| Compound | Space group | Theory | Calculated energy band gap [eV] | experiment |
|---|---|---|---|---|
| tetragonal beryllium platinum selenide Be$_{3}$Pt$_{2}$Se$_{5}$ | I$\bar{4}$m2, No. 119 | HSE06 | 2.10 | - |
| Li3HgCd2Sb3 | I-4m2 | HSE06 | 0.43 | - |
| orthorhombic Ba$_{2}$Sr intermetallic | Cmmm, No. 65 | r2SCAN | 0.00 | - |
| rhombohedral BiClF$_{2}$ | R3m, No. 160 | optB86b-vdW | 4.28 | - |
| Rb4Zr3Se14 | C2/c | r2SCAN+rVV10 | 1.72 | - |
| cubic KAg intermetallic | Fm$\bar{3}$m, No. 225 | HSE06 | 1.16 | - |
| beta-OPb | Pbcm, No. 57 | DD-r2SCANH with spin-orbit coupling | 3.26 | band gap = 2.8 eV (massicot) |
| monoclinic C$_{2}$KN$_{3}$ | P2/c, No. 13 | HSE06+D3 | 4.19 | - |
| Mo6C2H | P-31m | r2SCAN | 0.00 | - |
| PtI2 | Pnnm | HSE06 | 2.01 | - |
| orthorhombic cesium silver indium phosphide Cs$_{2}$AgInP$_{2}$ | Ibam, No. 72 | HSE06 | 1.68 | - |
| monoclinic cesium aluminum sulfide CsAlS$_{2}$ | C2/c, No. 15 | HSE06 | 4.53 | - |
| triclinic tantalum niobium sulfide TaNbS$_{6}$ | P$\bar{1}$, No. 2 | HSE06 | 1.02 | - |
| rhombohedral thallium lead molybdenum oxide Tl$_{2}$PbMo$_{2}$O$_{8}$ | R$\bar{3}$m, No. 166 | HSE06 | 4.34 | - |
| orthorhombic mercury palladium fluoride Hg$_{2}$PdF$_{4}$ | Immm, No. 71 | HSE06 | 2.92 | - |
| hexagonal lanthanum nickel zinc iodide La$_{2}$NiZnI | P$\bar{6}$m2, No. 187 | r2SCAN+rVV10 | 0.00 | - |
| half-Heusler BiLiMg | - | HSE06 | 1.12 | band gap = 0.4 eV (antifluorite type) |
| RbInMo2O8 | P-3 | HSE06 | 5.65 | - |
| trigonal lithium barium lanthanum chloride LiBaLaCl$_{6}$ | P3, No. 143 | r2SCAN+rVV10 | 4.31 | - |
| LiZn4GaO6 | C222 | HSE06 | 3.12 | - |
| CsTlTe3 | Imm2 | HSE06 | 1.26 | - |
| orthorhombic ClFSn | Pnma, No. 62 | optB86b-vdW | 3.22 | - |
| trigonal SbTe$_{2}$ | P$\bar{3}$m1, No. 164 | PBEsol | 0.00 | - |
| tetragonal O$_{4}$SiZn$_{2}$ | I$\bar{4}$2d, No. 122 | HSE06 | 4.69 | O4SiZn2 (willemite, R-3): band gap = 5.4 eV |
| cubic platinum tin selenide PtSnSe | P2$_{1}$3, No. 198 | r2SCAN | 0.60 | - |
| cubic B$_{6}$Cd$_{4}$O$_{12}$S | I$\bar{4}$3m, No. 217 | HSE06 | 5.07 | - |
| hexagonal potassium rhenium phosphide KReP$_{2}$ | P6$_{3}$/mmc, No. 194 | HSE06 | 1.24 | - |
| monoclinic BF$_{2}$O$_{3}$P | Cc, No. 9 | HSE06 | 9.00 | - |
| monoclinic BrI$_{2}$Lu | C2/m, No. 12 | HSE06 | 3.86 | - |
| monoclinic calcium palladium titanium oxide Ca$_{2}$PdTiO$_{6}$ | C2/m, No. 12 | HSE06 | 2.83 | - |
| tetragonal silver titanium iodide AgTiI$_{5}$ | I$\bar{4}$, No. 82 | HSE06 | 1.64 | - |
| tetragonal rubidium lutetium fluoride Rb$_{5}$Lu$_{3}$F$_{14}$ | P4/mnc, No. 128 | HSE06 | 8.22 | - |